DFT results

PET-OMAD-S (machine-learned potential) run on ScTi3Bi2P2 in P-6m2, P3m1 order with 28% unlike pairs finished: Voigt–Reuss–Hill shear modulus = 47.92 GPa, modulus of elasticity (Hill average) = 123.6 GPa, highest Γ-point phonon frequency of the simulation cell = 406.9 1/cm, polycrystalline Poisson's ratio ν (Hill average) = 0.289, v_L (polycrystal) = 4.707 km/s, S-wave velocity of the polycrystalline material = 2.562 km/s
PET-OMat-S (machine-learned potential) run on ZrCo7 in No. 225 finished: Voigt–Reuss–Hill shear modulus = 62.52 GPa, modulus of elasticity (Hill average) = 166.1 GPa, elastic stiffness coefficient c11 = 201.5 GPa, elastic stiffness coefficient c12 = 140.5 GPa, elastic stiffness coefficient c44 = 100.7 GPa, polycrystalline Poisson's ratio ν (Hill average) = 0.328
MACE-MPA-0 (machine-learned potential) run on LaNb2Si2C in P4/mmm finished: Voigt–Reuss–Hill shear modulus = 74.75 GPa, modulus of elasticity (Hill average) = 192.4 GPa, elastic stiffness coefficient c11 = 306.3 GPa, elastic stiffness coefficient c12 = 122.6 GPa, elastic stiffness coefficient c13 = 88.03 GPa, elastic stiffness coefficient c33 = 192.3 GPa
PBEsol run on CaSn2S3 in No. 164 finished: Voigt–Reuss–Hill shear modulus = 33.68 GPa, modulus of elasticity (Hill average) = 85.50 GPa, elastic stiffness coefficient c11 = 102.1 GPa, elastic stiffness coefficient c12 = 33.34 GPa, elastic stiffness coefficient c13 = 47.78 GPa